At the DFT-HSE06 level, a Si atom (bonded to 2 O at 1.65 to 1.68 Å, 1 C at 1.88 Å and 1 Si at 2.37 Å; 1.5 Å from the defect's centre; 0.7 Å into the amorphous SiO2 from the interface) at an O vacancy (charge -2; 2.0 Å into the amorphous SiO2 from the interface) in a stack of SiO₂/4H-SiC(11-20) (remark: one small model of the interface; its carriers may lie in a trap of the stack's own; the defect has rebonded away from its first site) shows a ground-state intrinsic atomic orbital charge q_IAO of Si of 1.12 e.